r²SCAN gives La3Rh4Ge4 (space group I-43m, no. 217) an interband ε2 (3 eV) of 14 and an interband ε2 (5 eV) of 8.1.
r²SCAN gives Hf4IrAu (space group P4/mmm) an interband ε2 (3 eV) of 16 and an interband ε2 (5 eV) of 11.
r2SCAN+rVV10 gives La2YP3 (space group I4/mmm, no. 139) an interband ε2 (3 eV) of 8.4 and an interband ε2 (5 eV) of 9.1.
r²SCAN gives Sr2SnN2 (space group Cmce, no. 64) an interband ε2 (3 eV) of 6.7 and an interband ε2 (5 eV) of 6.2.
r²SCAN gives YAu4Al3 (space group P4/mmm) an interband ε2 (0.5 eV) of 82, an interband ε2 (0.75 eV) of 49, an interband ε2 (1 eV) of 39, an interband ε2 (1.25 eV) of 30, an interband ε2 (1.5 eV) of 25 and an interband ε2 (2 eV) of 16.
r²SCAN predicts that Mg4Pt2InSi (space group P-6m2, no. 187) has an interband ε2 (0.5 eV) of 9.9, an interband ε2 (0.75 eV) of 32, an interband ε2 (1 eV) of 17, an interband ε2 (1.25 eV) of 13, an interband ε2 (1.5 eV) of 16 and an interband ε2 (2 eV) of 18.
r²SCAN predicts that ordered Hf0.5Ti0.5Si (space group Pmc21, no. 26) has an interband ε2 (0.5 eV) of 71, an interband ε2 (0.75 eV) of 47, an interband ε2 (1 eV) of 39, an interband ε2 (1.25 eV) of 31, an interband ε2 (1.5 eV) of 26 and an interband ε2 (2 eV) of 17.
r2SCAN+rVV10 gives Pt2BiTe (space group P-3m1, no. 164) an interband ε2 (0.5 eV) of 41, an interband ε2 (0.75 eV) of 35, an interband ε2 (1 eV) of 29, an interband ε2 (1.25 eV) of 37, an interband ε2 (1.5 eV) of 37 and an interband ε2 (2 eV) of 27.